formula & space group & case & measured & method & formation energy [eV atom⁻¹] \\
\hline
Sn$_6$Rh$_2$Ge & P-3m1 & - & - & r2SCAN meta-GGA & -0.25 \\
W$_8$Cu$_{10}$O$_{29}$ & C2/m & - & - & HSE06 hybrid DFT & -1.59 \\
HfTi2Mn8Zn & Cm & - & - & r2SCAN meta-GGA & -0.07 \\
Cu5FeGa2Rh4O13 & P-6m2 & - & - & r2SCAN+U & -1.17 \\
BaPdAl2O5 & C2 & - & - & r2SCAN meta-GGA & -2.64 \\
WTaFeMnSr$_2$Ba$_2$O$_{12}$ & P-4 & - & - & r2SCAN meta-GGA & -2.85 \\
V$_2$TaZrSe$_6$ & P2$_1$/m & - & - & r2SCAN+rVV10 & -1.14 \\
Zn$_3$Mn$_2$Sb$_4$ & P3m1 & - & - & r2SCAN+rVV10 & -0.07 \\
Al$_2$NiGeO$_6$ & R3 & - & - & r2SCAN meta-GGA & -2.40 \\
CuH & P63mc & - & formation enthalpy = 5.1 kcal/mol, or 0.111 eV/atom (298 K) & r2SCAN meta-GGA & 0.12 \\
CrSiO₇Te & R3 & - & - & r2SCAN+rVV10 & -1.87 \\
Fe$_{11}$O$_{16}$ & Cc & - & - & r2SCAN+U & -1.63 \\
BaTa3Zn5 & P-6m2 & - & - & r2SCAN meta-GGA & -0.13 \\
In$_2$N & R3m & without spin polarization & - & r2SCAN meta-GGA & -0.01 \\
TaHfCuTe$_5$ & P2$_1$/m & - & - & r2SCAN+rVV10 & -0.55 \\
TaRuHfO$_7$ & P2/c & - & - & r2SCAN+rVV10 & -2.57 \\